DFT-PBEsol predicts that Li3BrI2 [Imm2, orthorhombic] has an E_f of -1.46 eV per atom.
WC predicts that a (11-20) slab of AgCl [R3m, rhombohedral] (10.4 Å thick) (remark: doubtful: it includes the strain energy of another functional's geometry) has a specific surface energy of 0.08 J m⁻².
HISS predicts that a (11-20) film of RuAgCu2 (about 8 Å thick) has a DOS within ~0.2 eV of E_F of 0.279 states/eV per atom and a spin polarization near E_F of -6.55 %.
SG4 predicts that a (010) slab of ordered Zr0.75Ti0.25O2 [Cmmm, orthorhombic] (10.2 Å thick) has a conduction band minimum below the vacuum level of 4.84 eV.
r2SCAN+SOC gives TaYN2 [Pnma, orthorhombic] a DOS within ~0.4 eV of E_F of 0.192 states/eV per atom.
EV93 predicts that the (110) surface of ScAuCuGa [F-43m] (11.2 Å film) has a calculated energy gap of 0.00 eV.
DFT-r2SCAN predicts that Hf on the Sc site in In2ScYN4 [C2/m, monoclinic] (1 in every 4 substituted) has a lattice parameter a of 21.57 Å, a unit-cell edge length b of 3.321 Å, a c-axis length of 5.764 Å, an average distance from the dopant site to its 6 nearest neighbors of 2.270 Å and a volume change per atom of 0.081 %.
MS-B86bl gives Sc7HfAs4 [I-42m, tetragonal] an average volume per atom of 20.2 A^3/atom.
DFT-HSE06 predicts that a (001) slab of IrSbP [P21/c, monoclinic] (11.5 Å thick) has an electron work function of 4.79 eV.
DFT (LDA) predicts that O on the N site in Al2Ta4CN [P-3m1, trigonal] (1 in every 4 substituted) has a DOS within ~0.4 eV of E_F of 0.357 states/eV per atom.
DFT-r2SCAN gives a (11-20) slab of ordered ZnSe0.6Te0.4 [R3m, rhombohedral] (8.2 Å thick) an ionization energy of 5.70 eV.
DFT-PBEsol gives InGaSbBi [I212121, orthorhombic] a DOS within ~0.4 eV of E_F of 0.087 states/eV per atom and an excess enthalpy over a mechanical mixture of I-42d In2SbBi and I-42d Ga2SbBi of 12.32 meV/atom.
PBEsol+D3 gives Sn2Li6SiF18 [P3, trigonal] (remark: doubtful: it includes the strain energy of another functional's geometry) an excess enthalpy over a mechanical mixture of P321 Li2SnF6 and P321 Li2SiF6 of 5.851 meV/atom.
DFT-r2SCAN gives Os on the Ru site in RuCeSi3 [I4mm, tetragonal] (1 in every 5 substituted) a lattice parameter a of 4.177 Å, a c-axis length of 9.958 Å, an average distance from the dopant site to its 5 nearest neighbors of 2.359 Å and a volume change per atom of 0.265 %.
GLLB-SC gives the (110) surface of HfNH [F-43m] (5.2 Å film) a calculated smallest valence-to-conduction band gap at the same k-point of 3.003 eV.
DFT-r2SCAN gives Se on the I site in K2TeI4 [I4/mmm, tetragonal] (1 in every 16 substituted) a M_tot per cell of 0.999 μB and a largest on-site spin moment of 0.269 μB.